Simulation summary

Q: What does scalar-relativistic r2SCAN give for the Ru + Hg system (two neutral atoms in free space) (lowest-lying state found, central collision (b = 0), energy in the centre-of-mass frame) (remark: not checked against measurements)?
A: The minimum interatomic separation R$_{min}$ in a collision at 1000 eV is 0.743 Å and the minimum interatomic separation R$_{min}$ in a collision at 3000 eV is 0.545 Å.

Q: What does r2SCAN+rVV10 give for w-GaN ((0001) film, biaxial in-plane strain of +1%) (remark: this method missed its lab check)?
A: The basal-plane high-frequency permittivity ε$_∞$,11, 3 ∥ c is 5.47 and the electronic dielectric constant along [0001] is 5.55.

Q: What does r2SCAN+rVV10 give for I41/amd TiO$_2$ (anatase) as a freestanding (112) slab 10 cation layers thick (unpassivated) (remark: this method missed its lab check)?
A: The surface relaxation of the metal-layer spacing d_1,2 compared with the bulk crystal (first layer outermost, mean of both surfaces) is -2.0 %, the surface relaxation of the metal-layer spacing d_2,3 compared with the bulk crystal (first layer outermost, mean of both surfaces) is -0.3 %, the surface relaxation of the metal-layer spacing d_3,4 compared with the bulk crystal (first layer outermost, mean of both surfaces) is -0.3 %, the surface relaxation of the metal-layer spacing d_4,5 compared with the bulk crystal (first layer outermost, mean of both surfaces) is -0.1 % and the surface relaxation of the metal-layer spacing d_5,6 compared with the bulk crystal (first layer outermost, mean of both surfaces) is -0.1 %.

Task: estimate the harmonic free energies on rev-vdW-DF2 result for Si-terminated HfSi(210) (unit cell with b < c < a) with an adsorbed layer of NO (surface cell area 1.07 nm²) (remark: not checked against measurements; rough, and ignores reactions).
Answer: equilibrium areal density of the adsorbate at 400 °C and a NO pressure of 10 Pa 5.6 per nm²

Q: What does transition-state theory on ωB97M-V//r2SCAN+rVV10 give for the reaction Ru(C5H5)(CO)2* + H2 → RuH(CO)2* + CpH on amorphous SiO2 with 4.1 OH per nm², carrying the product of O-H* + RuCpEt(CO)2 → O-Ru(C5H5)(CO)2* + C2H6 (1.45 nm² periodic slab, gas held at 10 Pa) (remark: not checked against measurements; one patch of a glass that a learned potential made; the precursor's own reaction is doubtful; the slab has a lower form; with estimated vibrations)?
A: The log10 of the first-order rate constant for reaction of the adsorbed species, in s⁻¹, at 250 °C is -5.6.

Task: estimate the LAK on r2SCAN geometries result for an O atom (neighbours Ga at 1.86 Å (which has 4 O), In at 2.22 Å (4 O), In at 2.25 Å (6 O); 2.78 Å from the defect) at an O vacancy (charge +1; the missing O was bonded to 2 In and 2 Zn; nearest metals In at 2.1 Å, Zn at 2.4 Å, In at 2.4 Å, Zn at 2.8 Å and Zn at 3.8 Å) in a-InGaZnO$_4$ (remark: not checked against measurements; a learned potential made the glass; it may ionize in a larger cell; this form is never the stable one in HSE06).
Answer: ¹⁷O a$_{iso}$ -126 MHz, principal ¹⁷O hyperfine coupling constant of smallest magnitude -118 MHz, intermediate-magnitude principal component of the oxygen-17 hyperfine interaction -119 MHz and largest-magnitude principal component of the oxygen-17 hyperfine interaction -141 MHz

Task: estimate the r2SCAN+rVV10 result for an M-phase (P21/c) HfO$_2$ (-111) film with 5 layers of metal ions and vacuum on both sides (with 4 adsorbed H$_2$O per face in a 44 Å² surface unit cell) (remark: not checked against measurements).
Answer: relative energy ΔE taking the bulk m-phase (P21/c) and isolated H$_2$O at 0 K as zero -107.4 meV per cation

Q: What does r2SCAN molecular dynamics give for one impact of a neutral 25 eV Ar atom on Mo(110), with half a layer of O in threefold hollows (2×1) (incident along the normal, aimed at a point 0.1 Å from the highest Mo atom, on a line that passes 1.77 Å from O 1.1 Å above the top and 1.78 Å from O 1.1 Å above the top, slab at 0 K, depths below the host's highest atom, negative above it) (remark: one trajectory, not a mean)?
A: The projectile depth d(t = 1.2 fs) is -4.19 Å, the projectile depth d(t = 7.1 fs) is -3.54 Å, the projectile depth d(t = 13 fs) is -2.89 Å, the projectile depth d(t = 19.1 fs) is -2.24 Å, the projectile depth d(t = 27.8 fs) is -1.53 Å and the projectile depth d(t = 29.3 fs) is -1.47 Å.

Q: What does HSE06 on r2SCAN geometries give for a Zn atom (bonded to 4 O; 2.43 Å from the defect) at an O vacancy (charge +2; the missing O was bonded to 1 In and 3 Zn; nearest metals Zn at 2.4 Å, Zn at 2.4 Å, Zn at 2.4 Å, In at 2.6 Å and Zn at 3.1 Å) in amorphous indium gallium zinc oxide with an atomic ratio of In:Ga:Zn = 1:1:4 (remark: such values missed their lab check; a learned potential made the glass; includes a lasting rearrangement of the glass)?
A: The zinc-67 quadrupolar coupling C_Q is 18.4 MHz.

Task: estimate the HSE06 ΔSCF on r2SCAN+rVV10 geometries result for an F atom (bonded to Si of the surface; one of 2 alike) of reacted F2 (split into 2 × F (on Si)) on Si(110), with one H on each top Si atom (coverage 0.80 per nm²) (remark: other products may be lower).
Answer: F 1s XPS binding energy referred to the vacuum level of the surface before adsorption and calibrated to a single measured peak 690.50 eV

Q: What does RPBE + a wind-force scattering model give for the exchange of a solute Rh atom with a neighboring Nb vacancy in cubic Nb [Im-3m] (jump vector (0.5, 0.5, 0.5) in fractional coordinates, jump length 2.86 Å) (remark: the same calculation in r2SCAN missed its lab check; its sign is often wrong in transition metals)?
A: The electromigration wind-force coefficient K, Z*$_{wind}$ × ρ, with j parallel to the jump vector (negative = force in the direction of electron flow) is 78 μΩ cm.

Task: estimate the rev-vdW-DF2 result for an ordered monolayer of the thiol C4H10S (R-SH → RS* + ½ H2, R = butyl) on pristine (0001) facet of Ru (areal density 3.97 nm⁻², 1-molecule supercell) (remark: this kind of calculation missed its lab check).
Answer: monolayer thickness (top atom of the uncoated surface to top atom of the molecules, excluding H) 5.5 Å

Q: What does transition-state theory on optB88-vdW//r2SCAN+rVV10 give for the reaction Hf(NEtMe)4 → C12H31HfN4* + H* (by C-H scission; Hf(NEtMe)4 = tetrakis(ethylmethylamido)hafnium) at a full inhibitor layer of butylphosphonic acid (bound by BuPO3H2 → PC4H10O3* + ½ H2; 5.4 per nm²) on clean (110) surface of tungsten (1.48 nm² periodic slab, gas held at 10 Pa) (remark: not checked against measurements; from a constrained structure, not a true saddle; with estimated vibrations)?
A: The log10 of the first-order rate constant for reaction of the adsorbed species, in s⁻¹, at 250 °C is -67.9.

Task: estimate the HSE06 on r2SCAN geometries result for an O atom (bonded to 1 In and 2 Ga; 3.06 Å from the defect) at an O vacancy (charge +2; the missing O was bonded to 2 In and 1 Zn; nearest metals In at 2.2 Å, In at 2.5 Å, Zn at 2.7 Å, Ga at 3.4 Å and Ga at 3.5 Å) in amorphous indium gallium zinc oxide with an atomic ratio of In:Ga:Zn = 1:3:2 (remark: such values missed their lab check; a learned potential made the glass; includes a lasting rearrangement of the glass).
Answer: ¹⁷O quadrupole coupling C_Q (eQV_zz/h) 4.46 MHz

Q: What does ωB97M-V/SMD//B3LYP-D4 with no outer waters give for the aqueous [In(C$_6$H$_{12}$NO$_4$)(H$_2$O)$_3$]²⁺ ion (capped octahedral, singlet, ligand bound by 2 alcohol OH, 1 amine N and 1 carboxyl O, protonated at coordinated alcohol O ×2; ligand, in any protonation state: bicinate)?
A: The Wiberg index of the indium–carboxyl oxygen bond is 0.39, the lowest Wiberg bond order from In to the ligand's alcohol OH is 0.26, the highest Wiberg bond order from In to the ligand's alcohol OH is 0.29, the In–N(amine) Wiberg bond index is 0.31, the In–O$_w$ Wiberg bond index (min) is 0.28 and the largest Wiberg index between indium and any aqua ligand is 0.29.

Q: What does DD-RSH-CAM give for $\mathrm{Pd_{i}}$ in alpha-Si$_3$N$_4$ (remark: a lower state may be missing; a further charge may be stable; the carriers may be the host's own; a charge may not be stable; this method missed its lab check)?
A: The lower limit of the stable charge states is -4 e.